First-principles data

rVV10 predicts that bismuth thiobromide [P2<sub>1</sub>/m] (+0.8% (100) biaxial strain) has an energy relative to the unstrained cell of 0.466 meV/atom and a mean in-plane stress, positive in tension of 0.297 GPa.
MS0 predicts that Ca<sub>2</sub>Hf<sub>3</sub>O<sub>8</sub> [C2/m] (shear strain of +2.25% between the [100] and [010] directions) has an energy relative to the unstrained cell of 0.776 meV/atom and a shear stress of 0.810 GPa.
r2SCAN+D3(BJ) predicts that beta-indium(II) selenide [P6<sub>3</sub>/mmc] (uniaxial strain ε = +1% along [11-20]) has an energy relative to the unstrained cell of 0.551 meV/atom and a uniaxial stress, positive in tension of 0.578 GPa.
r2SCAN meta-GGA gives GaBNP [P3m1] (-3% (10-10) biaxial strain) an energy relative to the unstrained cell of 31.35 meV/atom and a mean in-plane stress, positive in tension of -14.67 GPa.
SevenNet-0 (machine-learned potential) predicts that magnesium carbodiimide [R-3m] (-1% (11-20) biaxial strain) has an energy relative to the unstrained cell of 1.761 meV/atom and a mean in-plane stress, positive in tension of -2.543 GPa.
PET-MAD-S 1.6 (machine-learned potential) predicts that chalcopyrite CuBSe<sub>2</sub> (uniaxial strain ε = +3% along [110]) has an energy relative to the unstrained cell of 5.842 meV/atom and a uniaxial stress, positive in tension of 3.608 GPa.
optB88-vdW predicts that Y2CN2O2 [P-3m1] (+4.5% shear strain between [11-20] and [1-100]) has an energy relative to the unstrained cell of 4.227 meV/atom and a shear stress of 2.166 GPa.
SOGGA predicts that Na2CdSTe [P3m1] (+3.38% shear strain between [1-100] and [0001]) has an energy relative to the unstrained cell of 1.473 meV/atom and a shear stress of 0.551 GPa.